{"compound": "amorphous HfO2 with 6.7 F atoms/nm²", "system": "O atom (in C2H3O2; bonded to C, and to Hf of the surface; one of 2 alike) of reacted acetic acid (split into C2H3O2 (on Hf) and H (on O)), coverage 0.84 per nm²", "method": "HSE06 ΔSCF on r²SCAN+rVV10 geometries", "remark": "its lab check passed, but had no case like this; one small patch, and a learned potential made the glass; the surface is metastable, as it has a lower form; other products may be lower", "oxygen 1s ionisation energy referred to the adsorbate-free surface's vacuum level after calibration against a single measured line [eV]": 537.87, "ΔEB(O 1s) relative to the substrate line [eV]": 2.24}
{"compound": "silanol-terminated SiO2 (α-cristobalite, (101) face) with 4.9 single ≡Si–OH sites per nm²", "system": "surface O atom (bonded to Si, and to Hf of the adsorbate; 0.4 Å below the adsorbate-free surface's top heavy atom) beside the adsorbed product of the step Hf-O-H* + InMe3 → Hf-O-InMe2* + CH4 (earlier: HfCl4 binds at O-H and loses Cl as HCl, then H2O replaces the grafted group's Cl with OH, releasing HCl (three times)), coverage 0.61 per nm²", "method": "PBEsol ΔSCF on r²SCAN+rVV10 geometries", "remark": "its lab check passed, but had no case like this; the product may have lower forms", "oxygen 1s ionisation energy referred to the adsorbate-free surface's vacuum level after calibration against a single measured line [eV]": 537.14, "ΔEB(O 1s) relative to the substrate line [eV]": -0.80}
{"compound": "pristine α-Al2O3(0001)", "system": "surface O atom (bonded to 2 Al, and to C of the adsorbate; 0.1 Å above the adsorbate-free surface's top heavy atom) beside intact adsorbed hexafluorobutadiene, coverage 0.73 per nm²", "method": "r²SCAN ΔSCF on r²SCAN+rVV10 geometries", "remark": "its lab check passed, but had no case like this", "oxygen 1s ionisation energy referred to the adsorbate-free surface's vacuum level after calibration against a single measured line [eV]": 537.91, "ΔEB(O 1s) relative to the substrate line [eV]": 2.57, "O 1s initial-state shift vs. the substrate line [eV]": 2.26, "ΔBE_final(O 1s) vs. substrate peak [eV]": 0.31}